Computed values

Task: estimate the DFT (r2SCAN) result for cleavage along a (100) plane doped with La at Mo sites in cubic Mo (#229) (2.52 La per nm² or 1 per 4 primitive cells of the plane, neutral cell, cut between atomic planes 1.58 Å apart) (remark: r2SCAN probably overstates the clean faces' magnetism).
Answer: largest atomic magnetic moment (at a rigid opening of 2.2 Å) 0.86 μB and largest atomic magnetic moment (rigidly separated, far apart) 1.10 μB